{"formula": "La_Hf at the 180° domain wall on (100) in polar orthorhombic Hf0.5Zr0.5O2 (space group Pca2_1)", "case": "no reversal of the tetragonal pattern, no shift between polar layers, [001]-ordered alternating cation planes, defect charge -1 e, site (0, 0, 0) in the nonpolar parent cell, areal defect density on the wall 1/(51 Å²)", "xc": "r2SCAN on r2SCAN+rVV10 geometries", "remark": "not checked against measurements; uncorrected for its images' field, which can attract the wall", "size of its energy difference between the two domains [eV]": 0.028}
{"formula": "vacancy of oxygen at the 180-degree domain wall on (100) in polar orthorhombic (Pca21) HfO2", "case": "DW type: tetragonal pattern conserved with no polar-layer offset, charge: 0, defect position in nonpolar parent cell: (0.25, 0.25, 0.25), site: 4-fold O, DW area per defect: 51 Å²", "xc": "HSE06 on r2SCAN+rVV10 geometries", "remark": "not checked against measurements", "size of its energy difference between the two domains [eV]": 0.004}
{"formula": "Y_Hf–V_O complex at the head-to-tail 90° (011) domain wall in orthorhombic Pca21 Hf0.5Zr0.5O2", "case": "a twin that exchanges b and c, by the operation (a,c,b), cations ordered in planes that alternate along a, charge +1, defect at (0, 0, 0) and (0.25, -0.25, -0.25) of the non-polar parent's cell, 3-fold O site, one defect per 75 Å² of wall", "xc": "HSE06 on r2SCAN+rVV10 geometries", "remark": "not checked against measurements; the periodic cell distorts the wall's potential step; uncorrected for its images' field, which can attract the wall", "size of its energy difference between the two domains [eV]": 0.001}
{"formula": "yttrium substituted for hafnium at the head-to-tail 90° domain wall on the (011) plane of HfO2 (space group Pca2_1)", "case": "b↔c twin, operation (a,c,b), charge state -1, defect at (0.5, 0.5, 0) in the nonpolar parent cell, one defect per 74 Å² of domain wall", "xc": "HSE06 on r2SCAN+rVV10 geometries", "remark": "not checked against measurements; the periodic cell distorts the wall's potential step; uncorrected for its images' field, which can attract the wall", "size of its energy difference between the two domains [eV]": 0.025}